zinc interstitial close to the amorphous HfO2/amorphous In3GaZn2O8 interface, 0.2 Å into the amorphous HfO2 from interface 2, bonded to 4 O at charge +2 by HSE06 hybrid DFT (remark: one site in one model; shallow levels aren't counted) => Fermi-level-independent charge state in the band gap of amorphous In3GaZn2O8 2 e
gas-phase abstraction TS connecting the reactants IrCl(CO)3 + SiCl3 to the products Ir(CO)3 + SiCl4, doublet reaction channel by ωB97X-D3(BJ) => length of the Ir-Cl bond being cleaved 2.54 Å, MBO of the breaking Ir–Cl bond 0.25, forming Si–Cl bond length 2.09 Å, Si–Cl Mayer bond order (forming bond) 1.05